Computed values

LaAg3Au [No. 107] was studied in r2SCAN meta-GGA, where its CIELAB lightness equals 81, its CIE a* equals 1, its CIELAB yellow-blue coordinate b* equals 11 and its CIELAB chroma C* equals 12.
Co2PdPt [No. 65] was studied in r2SCAN meta-GGA, where its CIELAB lightness equals 85, its CIE a* equals -1, its CIELAB yellow-blue coordinate b* equals 3 and its CIELAB chroma C* equals 3.